CoNi8 [I4/mmm]; HSE06 hybrid DFT; average DOS within approximately ±0.2 eV of the Fermi level: 0.267 states/eV per atom; electron spin polarization in an energy window around E_F: -27.51 %; largest local spin magnetic moment μ_spin: 2.167 μB
Cs3Ag2I [P4/mmm, No. 123], -3% axial strain in the [100] direction; GGA-PBEsol; volume per atom: 42 A^3/atom
CeMgPO [R-3m, No. 166]; MACE-MPA-0 (machine-learned potential); volume per atom: 19 A^3/atom
C8H4As2 [P2_1/c, No. 14], under 2 GPa; HSE06+D3; volume per atom: 13 A^3/atom
Hf2PtNiSi2 [R3m, No. 160], with the lattice vectors of Ti2PtNiSi2; PET-OMat-S (machine-learned potential); polycrystalline shear modulus in the Voigt-Reuss-Hill approximation: 97.54 GPa; isotropic Young's modulus in the Voigt–Reuss–Hill (VRH) scheme: 257.9 GPa; C11: 366.1 GPa; C12: 186.8 GPa; C13: 172.1 GPa; C33: 382.3 GPa
ZnTiCl6 [Fm-3m, No. 225]; GGA-PBEsol (remark: doubtful); harmonic average of the effective mass of holes over crystal directions: 1.273 m_e
Hg4SSe2Te [R3m, No. 160]; PET-MAD-S 1.6 (machine-learned potential); formation enthalpy: -0.2 eV/atom
minrecordite CaZnC2O6; GGA-PBEsol; harmonic average of the effective mass of holes over crystal directions: 2.219 m_e